β-silicon carbide, vanadium at the C position | DD-RSH-CAM | nearest-neighbour V–C distance, charge state 0: 2.16 Å | V off-site displacement, q = 0: 1.29 Å